## NiMoO4 (nickel(II) molybdate) [No. 2]
r²SCAN+U+rVV10 results
average volume per atom: 12 Å³/atom